First-principles data

- reaction Mo((CH3)3CN)2N* → Mo((CH3)3CN)N* + (CH3)3CN* on Mo/N-terminated β-Mo2N(001): RPBE//rev-vdW-DF2 (remark: the program warned about an electronic state; the saddle has no imaginary mode on a rigid slab) activation barrier relative to the adsorbed reactant 1.19 eV